DFT results

CdAg$_2$GeTe$_2$Se$_2$ (C2, monoclinic), electrons as charge carriers | HSE06 + SOC | Seebeck coefficient at 900 K (doping 1e+18 per cm³) -342 μV/K | Seebeck coefficient at 900 K (doping 1e+19 per cm³) -196 μV/K | Seebeck coefficient at 900 K (doping 1e+20 per cm³) -116 μV/K